DFT results

Sr2AlIrS5 (space group Pca21) by r2SCAN -> theoretical density 4.76 g/cm^3, energy relative to competing phases 101 meV per atom, cohesive energy (E_coh) 4.75 eV per atom
TlSbSeS (space group P21/m, monoclinic) by vdW-DF3-opt2 -> theoretical density 6.57 g/cm^3, energy relative to competing phases 18 meV per atom
Zr2GeN4 (space group Pnma, orthorhombic) by r2SCAN -> theoretical density 6.60 g/cm^3, energy relative to competing phases 237 meV per atom, cohesive energy (E_coh) 5.94 eV per atom
Sc3Se5 (space group P-1) by r2SCAN+rVV10 -> theoretical density 4.48 g/cm^3, energy relative to competing phases 40 meV per atom, cohesive energy (E_coh) 5.08 eV per atom
SnNiCaN2 (space group P21/m, monoclinic) by r2SCAN -> theoretical density 6.43 g/cm^3, energy relative to competing phases 81 meV per atom, cohesive energy (E_coh) 4.35 eV per atom, DOS at the Fermi level 0.24 per eV per atom
MgPtSn2 (space group Imm2) by r2SCAN -> theoretical density 7.71 g/cm^3, energy relative to competing phases 125 meV per atom, cohesive energy (E_coh) 3.90 eV per atom, DOS at the Fermi level 0.35 per eV per atom
WLa2N4 (space group Fddd, orthorhombic), without spin polarization by r2SCAN -> theoretical density 7.20 g/cm^3, cohesive energy (E_coh) 6.41 eV per atom
ReBr2Cl2 (space group Fdd2, orthorhombic) by r2SCAN+rVV10 -> theoretical density 5.47 g/cm^3, cohesive energy (E_coh) 3.32 eV per atom
Ba2GaO3 (space group Cmc21) by r2SCAN -> theoretical density 5.59 g/cm^3, cohesive energy (E_coh) 5.03 eV per atom
NiFeMn3Si5 (space group P212121, orthorhombic) by r2SCAN -> theoretical density 6.11 g/cm^3, energy relative to competing phases 40 meV per atom, cohesive energy (E_coh) 4.57 eV per atom, DOS at the Fermi level 0.35 per eV per atom
GaZn3N3 (space group R3m, rhombohedral) by r2SCAN -> theoretical density 6.30 g/cm^3, energy relative to competing phases 47 meV per atom, cohesive energy (E_coh) 3.25 eV per atom
WGa3N5 (space group Pc, monoclinic), without spin polarization by r2SCAN -> theoretical density 7.44 g/cm^3, cohesive energy (E_coh) 5.02 eV per atom
Fe6CN3 (space group P1) by r2SCAN -> theoretical density 6.47 g/cm^3, energy relative to competing phases 238 meV per atom, cohesive energy (E_coh) 4.86 eV per atom, DOS at the Fermi level 0.51 per eV per atom
HgCuSm (space group P63/mmc, hexagonal) by r2SCAN -> theoretical density 10.62 g/cm^3, DOS at the Fermi level 0.559 per eV per atom
Be8Ni14Mn3Si3 (space group P4/mmm, tetragonal) by r2SCAN -> theoretical density 6.88 g/cm^3, energy relative to competing phases 41 meV per atom, cohesive energy (E_coh) 4.70 eV per atom, DOS at the Fermi level 0.36 per eV per atom
Ti3Mn2N5 (space group P4/mmm, tetragonal) by r2SCAN -> theoretical density 5.72 g/cm^3, energy relative to competing phases 3 meV per atom, cohesive energy (E_coh) 5.85 eV per atom, DOS at the Fermi level 0.36 per eV per atom
Ru4SnTi3Ba4K4O24 (space group P-43m, cubic) by r2SCAN -> theoretical density 5.85 g/cm^3, energy relative to competing phases 29 meV per atom, cohesive energy (E_coh) 5.33 eV per atom
Ta2SnO7 (space group P21/c, monoclinic), without spin polarization by r2SCAN+rVV10 -> theoretical density 8.29 g/cm^3, cohesive energy (E_coh) 6.78 eV per atom
Fe2HoGe2 (space group I4/mmm, tetragonal) by r2SCAN -> theoretical density 8.50 g/cm^3, energy relative to competing phases -32 meV per atom, DOS at the Fermi level 0.31 per eV per atom
Be8Co2MgSi (space group I-42d, tetragonal) by r2SCAN -> theoretical density 3.81 g/cm^3, energy relative to competing phases 38 meV per atom, cohesive energy (E_coh) 4.03 eV per atom
HfCuY2O6 (space group C2/m, monoclinic) by r2SCAN -> theoretical density 6.57 g/cm^3, energy relative to competing phases 53 meV per atom, cohesive energy (E_coh) 6.76 eV per atom
Fe2O5Te (space group P21/c, monoclinic) by r2SCAN+U -> theoretical density 5.24 g/cm^3, energy relative to competing phases 1 meV per atom
Te2Se2O3 (space group P1, triclinic) by r2SCAN+rVV10 -> theoretical density 5.47 g/cm^3, energy relative to competing phases 43 meV per atom, cohesive energy (E_coh) 3.39 eV per atom
Ga3ZnON3 (space group P1, triclinic) by r2SCAN+rVV10 -> theoretical density 6.04 g/cm^3, energy relative to competing phases 32 meV per atom, cohesive energy (E_coh) 4.43 eV per atom